Computed values

## potassium sodium scandium chloride (K$_2$NaScCl$_6$) [Fm$\bar{3}$m]
diffusion Monte Carlo on cohesion (with LDA's fixed nodes, against r²SCAN+rVV10) results
cohesive energy correction ΔE$_{coh}$ from diffusion quantum Monte Carlo: -0.05 eV per atom

## sodium niobium oxide (Na$_5$NbO$_5$) [C2/c]
r²SCAN results
formation enthalpy: -2.1 eV per atom

## ZrVGe [I4/mmm]
r²SCAN results
highest magnetic moment on any atom: 1.26 Bohr magnetons
magnetization: 0.00 T
magnitude of the spin polarisation of the Fermi-level density of states: 0.0 %
energetic preference for ferromagnetism over the lowest-lying alternative ordering: -48.9 meV per magnetic atom

## Sr₂MnWO₆ [P2₁/c]
r²SCAN+U+rVV10 results
formation enthalpy: -2.8 eV per atom